First-principles data

Q: What does r2SCAN give for C migration by the interstitial mechanism in TiB2 (space group P6/mmm) (at the highest saddle for diffusion in three dimensions, C next to 2 B, host B displaced off the lattice sites)?
A: The net Bader charge of carbon is -2.21 e and the V_Bader(C) is 10.1 Å^3.

Task: estimate the r2SCAN on r2SCAN+rVV10 geometries result for a C atom (in C4H12N, which has no bond to the surface; bonded to 3 H and C; one of 2 alike) of reacted HNEt2 (turned into C4H12N (with H from the slab, with no bond to the surface)) on (0001) surface of α-quartz (SiO2) with 9.7 geminal silanol groups per nm² (adsorption density 0.70 nm⁻²) (remark: other products may be lower).
Answer: atoms-in-molecules (AIM) charge on C in the ground state 0.00 e, Bader charge of C with the core hole (hole charge included) -1.13 e and ΔN_Bader of the adsorbate (core-hole state minus ground state, overestimates charge transfer) 0.07

Task: estimate the r2SCAN on r2SCAN+rVV10 geometries result for a C atom (bonded to 3 H and Si, and to Hf of the surface) of intact adsorbed SiMe4 on bare (001) surface of monoclinic HfO2 (adsorption density 0.95 nm⁻²) (remark: the surface is metastable, as it has a lower form).
Answer: atoms-in-molecules (AIM) charge on C in the ground state -0.81 e, Bader charge of C with the core hole (hole charge included) -1.48 e and ΔN_Bader of the adsorbate (core-hole state minus ground state, overestimates charge transfer) 0.14

Q: What does r2SCAN on r2SCAN+rVV10 geometries give for a C atom (bonded to 2 O and C) of intact adsorbed EtCOOH on bare anatase TiO2(101) (coverage 0.86 per nm²)?
A: The atoms-in-molecules (AIM) charge on C in the ground state is 1.62 e.

Task: estimate the r2SCAN on r2SCAN+rVV10 geometries result for a C atom (in C6H17N2OZr; bonded to 3 H and C; one of 2 alike) of the adsorbed product of the step O-Zr(NEtMe)3* + H2O → O-Zr(NEtMe)2(OH)* + HNEtMe (earlier: Zr(NEtMe)4 binds at O-H and loses NEtMe as HNEtMe) on hydroxylated (0001) slab of hexagonal La2O3 (OH coverage: 10.0 nm⁻²) (adsorption density 0.83 nm⁻²) (remark: one of several forms of this termination; the surface is metastable, as it has a lower form; the product may have lower forms; a little less sure, as it converged slowly).
Answer: Bader charge of C with the core hole (hole charge included) -1.06 e and ΔN_Bader of the adsorbate (core-hole state minus ground state, overestimates charge transfer) 0.12

Task: estimate the r2SCAN on r2SCAN+rVV10 geometries result for a C atom (bonded to H and 2 C, and to 2 Co of the surface) of intact adsorbed benzotriazole on bare Co(0001) slab (adsorption density 1.19 nm⁻²).
Answer: atoms-in-molecules (AIM) charge on C in the ground state -0.14 e, Bader charge of C with the core hole (hole charge included) -1.23 e and ΔN_Bader of the adsorbate (core-hole state minus ground state, overestimates charge transfer) 0.88

Task: estimate the r2SCAN on r2SCAN+rVV10 geometries result for a C atom (in CH3Al; bonded to 3 H and Al) of reacted AlMe3 (split into CH3Al (on O), CH3 (on O) and CH3CuO (with CuO from the slab, with no bond to the surface)) on pristine Cu2O (111) facet (adsorption density 0.81 nm⁻²) (remark: another termination may be more stable; the surface is metastable, as it has a lower form; includes a rearrangement of the slab; other products may be lower).
Answer: atoms-in-molecules (AIM) charge on C in the ground state -0.70 e, Bader charge of C with the core hole (hole charge included) -1.37 e and ΔN_Bader of the adsorbate (core-hole state minus ground state, overestimates charge transfer) 0.12

Q: What does r2SCAN on r2SCAN+rVV10 geometries give for a C atom (in CO; bonded to O, and to Al of the surface) of the adsorbed product of the step CCTBA → CO* + C11H10Co2O5* (CCTBA dissociates at its Co-C bond) on bare Al(111) slab (adsorption density 0.91 nm⁻²) (remark: the product may have lower forms)?
A: The atoms-in-molecules (AIM) charge on C in the ground state is 0.63 e, the Bader charge of C with the core hole (hole charge included) is -0.04 e and the ΔN_Bader of the adsorbate (core-hole state minus ground state, overestimates charge transfer) is 1.11.

Q: What does r2SCAN on r2SCAN+rVV10 geometries give for a C atom (in C5H5; bonded to H and 2 C, and to 2 Mo of the surface; one of 4 alike) of the adsorbed product of the step CoCp2 → Co(C5H5)* + C5H5* on bare Mo(110) slab (adsorption density 0.89 nm⁻²) (remark: the product may have lower forms)?
A: The atoms-in-molecules (AIM) charge on C in the ground state is -0.32 e, the Bader charge of C with the core hole (hole charge included) is -1.20 e, the ΔN_Bader of the adsorbate (core-hole state minus ground state, overestimates charge transfer) is 0.85 and the range of initial-state C 1s core-level shifts among like atoms (max − min) is 0.23 eV.

Q: What does r2SCAN on r2SCAN+rVV10 geometries give for a C atom (bonded to 3 H and C) of intact adsorbed acetic acid on Ta2O5 (amorphous, 4.7 surface OH per nm²) (adsorption density 0.79 nm⁻²) (remark: one small patch, and a learned potential made the glass; the surface is metastable, as it has a lower form; at best metastable, as a reacted form is lower)?
A: The atoms-in-molecules (AIM) charge on C in the ground state is -0.04 e, the Bader charge of C with the core hole (hole charge included) is -1.12 e and the ΔN_Bader of the adsorbate (core-hole state minus ground state, overestimates charge transfer) is 0.11.

Q: What does r2SCAN on r2SCAN+rVV10 geometries give for a C atom (bonded to 2 H and 2 C; one of 2 alike) of intact adsorbed (1,3-cyclohexadiene)(methylcyclopentadienyl)iridium on Ir(111), with a quarter layer of O in fcc hollows (2×2) (coverage 0.98 per nm²) (remark: partly dissociated, with a bond stretched by over 18%; a bond of the surface opens)?
A: The atoms-in-molecules (AIM) charge on C in the ground state is 0.07 e and the ΔN_Bader of the adsorbate (core-hole state minus ground state, overestimates charge transfer) is 0.78.

Task: estimate the r2SCAN on r2SCAN+rVV10 geometries result for a C atom (in C4H10GaO; bonded to 3 H and C; one of 2 alike) of the adsorbed product of the step O-GaEt2* + N2O → O-GaEt(OEt)* + N2 (earlier: GaEt3 binds at O-H and loses Et as C2H6) on OH-terminated β-Ga2O3(010) with 5.8 terminal and 5.8 bridging hydroxyls per nm² (adsorption density 0.73 nm⁻²) (remark: the product may have lower forms).
Answer: atoms-in-molecules (AIM) charge on C in the ground state 0.02 e, Bader charge of C with the core hole (hole charge included) -1.13 e, ΔN_Bader of the adsorbate (core-hole state minus ground state, overestimates charge transfer) 0.14 and range of initial-state C 1s core-level shifts among like atoms (max − min) 0.22 eV

Task: estimate the r2SCAN on r2SCAN+rVV10 geometries result for a C atom (bonded to 3 H and Si) of intact adsorbed SiMeCl3 on bare Ru(0001) slab (adsorption density 0.99 nm⁻²) (remark: at best metastable, as a reacted form is lower).
Answer: atoms-in-molecules (AIM) charge on C in the ground state -0.87 e, Bader charge of C with the core hole (hole charge included) -1.47 e and ΔN_Bader of the adsorbate (core-hole state minus ground state, overestimates charge transfer) 0.44

Task: estimate the r2SCAN on r2SCAN+rVV10 geometries result for a C atom (in a molecule with no bond to the surface; bonded to 2 C and 2 Co) of intact adsorbed dicobalt hexacarbonyl tert-butylacetylene on β-Si3N4(0001) with 6.0 NH2 and 6.0 NH per nm² (coverage 0.67 per nm²).
Answer: atoms-in-molecules (AIM) charge on C in the ground state -0.34 e

Q: What does r2SCAN on r2SCAN+rVV10 geometries give for a C atom (in C6H16HfN2; bonded to 2 H, N and C; one of 2 alike) of the adsorbed product of the step O-H* + O-Hf(NEtMe)3* → (O)2Hf(NEtMe)2* + HNEtMe (earlier: Hf(NEtMe)4 binds at O-H and loses NEtMe as HNEtMe) on monoclinic ZrO2(001) hydroxylated to 7.5 bridged OH groups/nm² (adsorption density 0.93 nm⁻²) (remark: the product may have lower forms)?
A: The atoms-in-molecules (AIM) charge on C in the ground state is 0.34 e, the Bader charge of C with the core hole (hole charge included) is -0.77 e, the ΔN_Bader of the adsorbate (core-hole state minus ground state, overestimates charge transfer) is 0.17 and the range of initial-state C 1s core-level shifts among like atoms (max − min) is 0.13 eV.

Q: What does r2SCAN on r2SCAN+rVV10 geometries give for a C atom (bonded to 2 H, N and C; one of 4 alike) of intact adsorbed Hf(NEtMe)4 on InGaZnO4 (amorphous, 6.9 surface OH per nm²) (adsorption density 0.43 nm⁻²) (remark: one small patch, and a learned potential made the glass; the surface is metastable, as it has a lower form; at best metastable, as a reacted form is lower)?
A: The atoms-in-molecules (AIM) charge on C in the ground state is 0.42 e, the Bader charge of C with the core hole (hole charge included) is -0.73 e, the ΔN_Bader of the adsorbate (core-hole state minus ground state, overestimates charge transfer) is 0.10 and the range of initial-state C 1s core-level shifts among like atoms (max − min) is 0.30 eV.